Calculations on Ti2CoRh [P4/mmm] with DFT (r2SCAN) yield an unscreened Drude plasma energy of 4.59 eV, a lowest unscreened intraband plasma energy over electric-field directions of 4.22 eV, a lowest plasmon energy of 14.14 eV, an opaque-surface solar absorptance α_sol of 45 %, a daylight transmittance of a 10 nm film of 22 % and a width of the photon-energy range with hyperbolic dispersion of 0.00 eV.
Calculations on orthorhombic Ag3ZnGa2 [Pmmn, #59] with DFT (r2SCAN) yield an unscreened Drude plasma energy of 7.00 eV, a lowest unscreened intraband plasma energy over electric-field directions of 6.66 eV, a lowest plasmon energy of 10.45 eV, a negative of the ratio of the real to the imaginary part of the permittivity at 633 nm of 1.1, an opaque-surface solar absorptance α_sol of 21 % and a daylight transmittance of a 10 nm film of 19 %.
With DFT (r2SCAN), we obtain for rhombohedral MgPd4Sn2 [R-3m, #166] an unscreened Drude plasma energy of 6.55 eV, a lowest unscreened intraband plasma energy over electric-field directions of 6.00 eV, a lowest plasmon energy of 12.15 eV, a negative of the ratio of the real to the imaginary part of the permittivity at 633 nm of 1.7, an opaque-surface solar absorptance α_sol of 27 % and a daylight transmittance of a 10 nm film of 59 %.
With r2SCAN+rVV10, we obtain for tetragonal Ba2Cu3AgSb4 [P-4m2, #115] an unscreened Drude plasma energy of 4.38 eV, a lowest unscreened intraband plasma energy over electric-field directions of 2.47 eV, a lowest plasmon energy of 12.11 eV, an opaque-surface solar absorptance α_sol of 50 %, a daylight transmittance of a 10 nm film of 35 % and a width of the photon-energy range with hyperbolic dispersion of 0.15 eV.
With DFT (r2SCAN), we obtain for cubic Sr4MgRh3O12 [Im-3m, #229] an unscreened Drude plasma energy of 2.49 eV, a lowest plasmon energy of 1.14 eV, a transparency window width above the plasmon energy of 0.00 eV, an opaque-surface solar absorptance α_sol of 62 %, a daylight transmittance of a 10 nm film of 57 % and an avg. Im ε_inter for λ from 800 to 2500 nm of 15.
Calculations on PdTe5 [P2/m] with r2SCAN+rVV10 yield an unscreened Drude plasma energy of 5.12 eV, a lowest unscreened intraband plasma energy over electric-field directions of 2.22 eV, a lowest plasmon energy of 17.66 eV, a negative of the ratio of the real to the imaginary part of the permittivity at 633 nm of 0.96, an opaque-surface solar absorptance α_sol of 24 % and a daylight transmittance of a 10 nm film of 22 %.
Calculations on monoclinic Y2IrAl [P21/m, #11] with DFT (r2SCAN) yield an unscreened Drude plasma energy of 3.11 eV, a lowest unscreened intraband plasma energy over electric-field directions of 2.49 eV, a lowest plasmon energy of 13.99 eV, a negative of the ratio of the real to the imaginary part of the permittivity at 633 nm of 0.56, an opaque-surface solar absorptance α_sol of 41 % and a daylight transmittance of a 10 nm film of 37 %.
With DFT (r2SCAN), we obtain for tetragonal Y2Mg2Fe [I4/mmm, #139] an unscreened Drude plasma energy of 3.44 eV, a lowest unscreened intraband plasma energy over electric-field directions of 2.62 eV, a lowest plasmon energy of 11.98 eV, a negative of the ratio of the real to the imaginary part of the permittivity at 633 nm of 0.31, an opaque-surface solar absorptance α_sol of 39 % and a daylight transmittance of a 10 nm film of 26 %.
With DFT (r2SCAN), we obtain for hexagonal V4AlC2S [P-6m2, #187] an unscreened Drude plasma energy of 3.83 eV, a lowest unscreened intraband plasma energy over electric-field directions of 1.99 eV, a lowest plasmon energy of 22.77 eV, an opaque-surface solar absorptance α_sol of 44 %, a daylight transmittance of a 10 nm film of 24 % and a width of the photon-energy range with hyperbolic dispersion of 0.00 eV.
With DFT (r2SCAN), we obtain for tetragonal Nb2RhPd [P4/mmm, #123] an unscreened Drude plasma energy of 6.48 eV, a lowest unscreened intraband plasma energy over electric-field directions of 6.09 eV, a lowest plasmon energy of 12.10 eV, a negative of the ratio of the real to the imaginary part of the permittivity at 633 nm of 0.38, an opaque-surface solar absorptance α_sol of 33 % and a daylight transmittance of a 10 nm film of 16 %.
With DFT (r2SCAN), we obtain for orthorhombic La2Pt6AlSi [Pmmn, #59] an unscreened Drude plasma energy of 3.33 eV, a lowest unscreened intraband plasma energy over electric-field directions of 2.82 eV, a lowest plasmon energy of 11.98 eV, a negative of the ratio of the real to the imaginary part of the permittivity at 633 nm of 0.09, an opaque-surface solar absorptance α_sol of 42 % and a daylight transmittance of a 10 nm film of 27 %.
Calculations on cubic ErAl2 [Fd-3m, #227] with DFT (r2SCAN) yield an unscreened Drude plasma energy of 3.94 eV, a lowest plasmon energy of 14.96 eV, an opaque-surface solar absorptance α_sol of 40 %, a daylight transmittance of a 10 nm film of 13 % and an avg. Im ε_inter for λ from 800 to 2500 nm of 32.
Calculations on monoclinic WAs2 [C2/m, #12] with DFT (r2SCAN) yield an unscreened Drude plasma energy of 3.08 eV, a lowest unscreened intraband plasma energy over electric-field directions of 2.24 eV, an opaque-surface solar absorptance α_sol of 53 %, a daylight transmittance of a 10 nm film of 25 %, a width of the photon-energy range with hyperbolic dispersion of 0.00 eV and an avg. Im ε_inter for λ from 800 to 2500 nm of 20.
Calculations on tetragonal ZrTi4Ir5 [P4/mmm, #123] with DFT (r2SCAN) yield an unscreened Drude plasma energy of 4.47 eV, a lowest unscreened intraband plasma energy over electric-field directions of 4.19 eV, a lowest plasmon energy of 13.09 eV, an opaque-surface solar absorptance α_sol of 43 %, a daylight transmittance of a 10 nm film of 13 % and a width of the photon-energy range with hyperbolic dispersion of 0.00 eV.
With DFT (r2SCAN), we obtain for tetragonal Y2AlSi2 [P4/mbm, #127] an unscreened Drude plasma energy of 3.41 eV, a lowest unscreened intraband plasma energy over electric-field directions of 3.24 eV, a lowest plasmon energy of 15.42 eV, an opaque-surface solar absorptance α_sol of 47 %, a daylight transmittance of a 10 nm film of 19 % and a width of the photon-energy range with hyperbolic dispersion of 0.00 eV.
With DFT (r2SCAN), we obtain for tetragonal SrPd4Ag8 [I4/mmm, #139] an unscreened Drude plasma energy of 5.19 eV, a lowest unscreened intraband plasma energy over electric-field directions of 5.10 eV, a lowest plasmon energy of 7.12 eV, a negative of the ratio of the real to the imaginary part of the permittivity at 633 nm of 0.54, an opaque-surface solar absorptance α_sol of 34 % and a daylight transmittance of a 10 nm film of 38 %.